r2SCAN run on Cs2Pd3Te4 in Fmmm finished: formation energy = -0.77 eV per atom
r2SCAN run on BaSrTaMoO6 in P63/mmc finished: formation energy = -2.95 eV per atom
r2SCAN run on FeRuIr in Amm2 finished: formation energy = -0.02 eV per atom
PBE run on CsLaFeI7 in R3m finished: formation energy = -0.96 eV per atom
r2SCAN run on Mn2Ni4AlSn in P4/mmm finished: formation energy = -0.36 eV per atom
PBE run on NaVMoCl6 in P312 finished: formation energy = -1.25 eV per atom
r2SCAN+rVV10 run on AgNCl in Fddd finished: formation energy = -0.38 eV per atom
PBEsol run on Ba2PbTeO6 in R-3 finished: formation energy = -1.98 eV per atom
PBE run on NdCo2Ge2 in I4/mmm finished: formation energy = -0.58 eV per atom
r2SCAN+rVV10 run on Rb2Pb3O7 in C2/m finished: formation energy = -1.25 eV per atom
r2SCAN+rVV10 run on Fr3Ra2SbBr4 in P-3m1 finished: formation energy = -1.80 eV per atom
HSE06 run on La2CoMnO6 in P21/c finished: formation energy = -2.69 eV per atom